With WC, we obtain for the (110) surface of HgSnBi2 [Fm-3m] (10.8 Å film) (remark: doubtful: it includes the strain energy of another functional's geometry) a surface energy per unit area of 0.49 J/m^2.